Calculated properties

When tetragonal Hf3WO8 [P-4m2] is calculated with PET-OMat-S (machine-learned potential), the volume is 11.0 Å³/atom.
When Nb2WCrN2 [P4mm] is calculated with PET-OMat-S (machine-learned potential), the energy of formation is -0.68 eV/atom.
We ran SevenNet-0 (machine-learned potential) on rhombohedral BaPbSSe [R3m] and found that its elastic constant C44 is 21.04 GPa.
We ran DFT-PBEsol on monoclinic Cs2Mg2Br2ClI3 [Pm] and found that its energy of formation is -1.67 eV/atom.
When a C-for-N substitution (site 3 of 3) in rhombohedral YSc4N5 [R-3m] (20% C-doped) is calculated with AM05, the computed gap between filled and empty levels is 0.000 eV.
When BiSbTe3 [P2/m] is calculated with DFT-HSE06, the computed band gap is 0.37 eV.
When normal spinel magnesium orthostannate is calculated with DFT (LDA), the computed band gap is 2.44 eV.
We ran optB88-vdW on a sheet of Sn2GeZnO4 [Pm] (2 layers) (remark: doubtful) and found that its electron affinity is 2.64 eV.